amorphous Al2O3 on amorphous In3GaZn2O8, In vacancy with added H (charge +1; spin moment 1 μB; 1.6 Å into the amorphous In3GaZn2O8 from the interface; nearest its centre are Zn at 1.1 Å, O at 1.6 Å and O at 2.0 Å) in a stack | PBEsol on HSE06 geometries (remark: atoms' shifts narrowly missed their lab check; one small model of the interface; the passivant doesn't stay bonded at the defect) | defect-induced initial-state Zn 2p core-level shift for one atom 1.1 Å from the defect center 0.18 eV | defect-induced initial-state O 1s core-level shift for one atom 1.6 Å from the defect center 1.56 eV | defect-induced initial-state O 1s core-level shift for one atom 2.0 Å from the defect center -0.24 eV | defect-induced initial-state O 1s core-level shift for one atom 2.1 Å from the defect center -0.03 eV | defect-induced initial-state In 3d core-level shift for one atom 2.4 Å from the defect center 0.36 eV | defect-induced initial-state O 1s core-level shift for one atom 2.7 Å from the defect center 0.35 eV